DFT results

[r²SCAN] Fe2CoB in Pnma, no. 62: formation energy = -0.12 eV/atom
[r2SCAN+rVV10] AgPtBr5 in P-1: density = 6.12 g/cm³, energy above competing phases = 12 meV/atom, cohesive energy = 2.75 eV/atom